First-principles data

Within hybrid DFT (HSE06), the monoclinic Ga3Al2N2Sb3(010) surface [#8] (5.7 Å film) is found to have an electron affinity of 4.17 eV.

A 2D slab of rhombohedral MgGa2Te4 [#166] (2 layers) was studied in HSE06+D3, where its electron affinity equals 4.13 eV.

the tetragonal SrCu2SiS4(100) surface [#121] (6.1 Å film) was studied in DFT (r2SCAN), where its electron affinity equals 3.32 eV.

Within DFT-PBEsol, a slab model of the (010) surface of CdNiF4 (about 10 Å thick ({110} on the underlying tetragonal axes)) is found to have an electron affinity of 5.65 eV.

Within DFT (r2SCAN), the monoclinic Pb4SSe3(010) surface [#12] (4.3 Å film) is found to have an electron affinity of 3.06 eV.

Within r²SCAN+D3(BJ), the monoclinic K4ThO4(010) surface [#12] (7.5 Å film) is found to have an electron affinity of 1.13 eV.

The (010) surface of AgInTe2 [Pna21] (13.6 Å film) was studied in hybrid DFT (HSE06), where its electron affinity equals 3.97 eV.

the tetragonal Cd5SSe4(100) surface [#82] (4.8 Å film) was studied in DFT-PBEsol, where its electron affinity equals 4.37 eV.